First-principles data

When the (111) facet of Lu₃Au₃Bi₄ intermetallic (I4̄3d) is calculated with r²SCAN (remark: may be polar), the surface energy σ is 0.8 J m⁻².

When the (101̄3) facet of calcium zinc oxide Ca₂ZnO₃ (P3̄m1) is calculated with r²SCAN, the surface energy σ is 0.9 J m⁻².

When the (010) facet of monoclinic lanthanum phosphate is calculated with r²SCAN, the surface energy σ is 0.6 J m⁻².

We ran r²SCAN on the (021) surface of Mo3B (Cmcm) and found that its surface energy σ is 2.9 J m⁻².

When the (011̄2) facet of lanthanum yttrium oxide LaYO₂ (R3̄m) is calculated with r²SCAN, the surface energy σ is 0.7 J m⁻².

We ran r²SCAN on the (130) facet of LaY₅Cu₄ intermetallic (P4/m) and found that its surface energy σ is 1.1 J m⁻².

When the (110) facet of aluminum molybdenum oxide AlMoO₃ (C2/c) is calculated with r²SCAN+U, the surface energy σ is 1.4 J m⁻².

When the (221) surface of Cu3PSe3S (Cm) is calculated with r²SCAN (remark: may be polar), the surface energy σ is 0.4 J m⁻².

We ran r²SCAN on the (202̄1) facet of alpha-quartz beryllium fluoride and found that its surface energy σ is 0.8 J m⁻².

We ran r²SCAN on the (021) facet of barium gallium oxide Ba₄GaO (Cmcm) and found that its surface energy σ is 0.2 J m⁻².

We ran r²SCAN on the (111) facet of holmium ruthenium boride HoRu₂B₂ (Fddd) and found that its surface energy σ is 2.0 J m⁻².

When the (110) facet of Mn₁₇Fe₁₂ intermetallic (I4̄3m) is calculated with r²SCAN, the surface energy σ is 1.7 J m⁻².

We ran r²SCAN+rVV10 on the (310) facet of hafnium silicide Hf₃Si₂ (P4/mbm) and found that its surface energy σ is 2.5 J m⁻².

We ran r²SCAN on the (0001) facet of iron niobium selenide FeNb₃Se₆ (P6₃22) and found that its surface energy σ is 0.5 J m⁻².

We ran r²SCAN on the (110) facet of VCo intermetallic (Pm3̄m) and found that its surface energy σ is 2.8 J m⁻².

When the (110) facet of Li₂BaMg₁₀ intermetallic (Fmmm) is calculated with r²SCAN, the surface energy σ is 0.7 J m⁻².

We ran r²SCAN on the (012) facet of strontium rhodium boride Sr₃Rh₈B₆ (Fmmm) and found that its surface energy σ is 1.7 J m⁻².

When the (130) surface of Hf6Zr3N (Cmc21) is calculated with r²SCAN, the surface energy σ is 1.9 J m⁻².

When the (010) facet of iron gallium germanide Fe₈Ga₂Ge (C2/m) is calculated with r²SCAN, the surface energy σ is 1.9 J m⁻².

We ran r²SCAN on the (21-30) surface of Sc3Zr2In3 (P63/mcm) and found that its surface energy σ is 1.4 J m⁻².

When the (111̄) facet of LiCaMgSiN₃ (C2/m) is calculated with r²SCAN, the surface energy σ is 1.3 J m⁻².

We ran r²SCAN+rVV10 on the (110) surface of Ag2HgSnS4 (Pmn21) (remark: perhaps lowered by a distortion) and found that its surface energy σ is 0.3 J m⁻².

We ran r²SCAN+rVV10 on the (211) facet of chalcopyrite zinc germanium phosphide and found that its surface energy σ is 1.1 J m⁻².

We ran r²SCAN on the (110) facet of manganese iron germanide MnFe₂Ge₃ (Cmmm) and found that its surface energy σ is 1.4 J m⁻².

We ran r²SCAN on the (310) facet of yttrium cobalt silicide YCo₉Si₂ (I4₁/amd) and found that its surface energy σ is 2.1 J m⁻².

When the (332) facet of Ta₄SiB (P4/mcc) is calculated with r²SCAN, the surface energy σ is 3.2 J m⁻².

We ran r²SCAN on the (213̄1) facet of yttrium chromium oxide Y₃CrO₆ (R3̄) and found that its surface energy σ is 1.4 J m⁻².

We ran r²SCAN on the (110) facet of thulium gallium nitride Tm₃GaN (Pm3̄m) and found that its surface energy σ is 1.4 J m⁻².

We ran r²SCAN on the (310) surface of B2 TiAl (Pm-3m) and found that its surface energy σ is 1.8 J m⁻².

We ran r²SCAN on the (011̄2) facet of Sr₂AgIn₃ intermetallic (P3m1) (remark: perhaps lowered by a distortion) and found that its surface energy σ is 0.6 J m⁻².

When the (101) facet of SnSb₄O₁₂ (Pbcn) is calculated with r²SCAN (remark: perhaps lowered by a distortion), the surface energy σ is 1.0 J m⁻².

When the (211) facet of Zr₅Ni₄Al intermetallic (P4/m) (no spin) is calculated with r²SCAN, the surface energy σ is 2.0 J m⁻².